DFT results

Crystal	Space group	Case	Theory	Surface energy per unit area [J m⁻²]
Mo8O48PrSc15	Fmm2	(100) surface plane	r2SCAN	0.88
NaPd6Si4	P-6m2	(30-31) surface plane	r2SCAN	1.17